Simulation summary

Na2FeC5N6H4O3 [Pnnm] | GGA-PBEsol | lowest zone-center optical phonon frequency (negative if imaginary): -31.61 1/cm | average ε∞: 2.538 | directionally averaged long-wavelength refractive index: 1.593 [experiment: refractive index 1.56 (orthorhombic, at 589 nm, least principal value)]
La2NiZnO6 [C2/m] | PET-OMat-S (machine-learned potential) | lowest zone-center optical phonon frequency (negative if imaginary): 92.32 1/cm
ZnAl2B6 [P6/mmm] | GGA-PBEsol | lowest zone-center optical phonon frequency (negative if imaginary): 159.5 1/cm
Hf5C4O [Immm] | SevenNet-0 (machine-learned potential) | lowest zone-center optical phonon frequency (negative if imaginary): -27.38 1/cm
La2Pd4GeSb3 [P-4m2] | GGA-PBEsol | lowest zone-center optical phonon frequency (negative if imaginary): 20.81 1/cm
Lu4Sb3Se [Pmm2] | PET-OMat-S (machine-learned potential) | lowest zone-center optical phonon frequency (negative if imaginary): 49.35 1/cm
CoNi4Al5 [P3m1] | MACE-MPA-0 (machine-learned potential) | lowest zone-center optical phonon frequency (negative if imaginary): 45.88 1/cm
ScAg2Zn [Fm-3m] | GGA-PBEsol | lowest zone-center optical phonon frequency (negative if imaginary): 97.64 1/cm
TaCoAg2Al4 [P4/mmm] | MACE-MPA-0 (machine-learned potential) | lowest zone-center optical phonon frequency (negative if imaginary): 36.41 1/cm
SiHBr3 [P6_3] | LDA | lowest zone-center optical phonon frequency (negative if imaginary): 34.18 1/cm
Fe5GaPb2 [I4/mmm] | GGA-PBEsol | lowest zone-center optical phonon frequency (negative if imaginary): -94.20 1/cm
FePdNi2N [P4/mmm] | MACE-MPA-0 (machine-learned potential) | lowest zone-center optical phonon frequency (negative if imaginary): 83.97 1/cm